Formula  Space group  System  Method  Remark  Result
hessite (Ag2Te)  -  (001) surface, thickness t = 15.2 Å  hybrid DFT (HSE06)  -  calculated minimum direct energy gap 0.327 eV
TiV4Si3  I4/mcm  (101) surface, 10.6 Å film  DFT (LDA)  -  calculated band gap 0.00 eV
(001) ZnMg2O3 surface  Immm, no. 71  thickness t = 13.6 Å  hybrid DFT (HSE06)  -  electron affinity χ 2.62 eV
(001) ZnBa2O3 surface  C2/c, no. 15  thickness t = 6.2 Å  MACE-MPA-0 (machine-learned potential)  -  surface energy per unit area 0.70 J/m2
Mg4P2Se  P4/mmm, no. 123  tellurium-for-selenium substitution (Te_Se), substitution level 1/4  DFT (LDA)  -  substitution energy E_sub 1.44 eV
CoIrSi2  P2_1, no. 4  -  DFT (PBEsol)  -  lowest ω_opt(Γ) (< 0 if imaginary) 114.6 cm^-1
Ac  -  (110) surface slab, around 10 angstroms thick, outermost actinium swapped out for lead  DFT (r2SCAN)  -  work function 4.26 eV
(110) L10 GaMn surface  -  thickness t = 15.1 Å  DFT (LDA)  doubtful: it includes the strain energy of another functional's geometry  surface energy per unit area 1.81 J/m2
HfPtS2Se2  Pm  sheet, 1 layer  rev-vdW-DF2  -  hole eff. mass (directional harmonic avg.) 0.317 mₑ
LiNa3C2O6  Cm, no. 8  -  MACE-MPA-0 (machine-learned potential)  -  volume 12.4 Å³ per atom
Mg3AsP  Cmme, no. 67  -  GW (G₀W₀@PBE)  -  calculated band gap 1.04 eV
full-Heusler Mn2VSi  -  -  DFT (PBEsol)  -  cell length a 5.600 Å; ρ 7.146 g/cm^3; average distance from each atom to its closest neighbor 2.425 Å; shortest interatomic distance d_min 2.425 Å
(100) PdTiSi2 surface  Pmn2_1, no. 31  thickness t = 3.9 Å  PET-MAD-S 1.6 (machine-learned potential)  -  surface energy per unit area 1.39 J/m2
Ni3Pt3Fe2  P4mm, no. 99  -  MACE-MPA-0 (machine-learned potential)  -  elastic constant C44 124.2 GPa
Zn4CdMgO6  Cm, no. 8  neutral oxygen self-interstitial (O_i), 24-atom supercell  HSE06@PBE  -  calculated largest gap near EF 2.611 eV; calculated electronic gap between occupied and empty levels 2.611 eV
TaPO5  P4/nmm, no. 129  -  DFT (r2SCAN)  -  incompressibility 146 GPa